Simulation summary

According to LDA, the (11-20) BaIr surface (#166) (8.7 Å slab) has a total magnetic moment per atom of 0.00 μ_B/atom. At the PBEsol+DMFT level, aluminum-site palladium (Pd_Al) in delafossite AlCuO2 (#166) (1 out of 13) shows a largest lasting magnetic moment of any d shell in the paramagnetic regime of 1.273 μB and a max. instantaneous d moment of 1.459 μB. According to r2SCAN, LuO8ScV3 (#8) has a volume per atom of 11.3 Å^3/atom. At the OFR2 level, zirconium-site tin (Sn_Zr) in CdI2-type Te2Zr (1 out of 9) shows a D(E) averaged from about 0.4 eV below to about 0.4 eV above EF of 0.323 states/eV per atom.